low-density a-InGaZnO4 (ρ = 5.53 g/cm³), O atom (bonded to 1 In, 2 Ga and 1 Zn at 1.83 to 2.24 Å), defect-free, melt-quenched sample 2 by LAK on r²SCAN geometries (remark: such values missed their lab check; a learned potential made the glass) → nuclear quadrupole coupling constant C_Q of ¹⁷O -2.98 MHz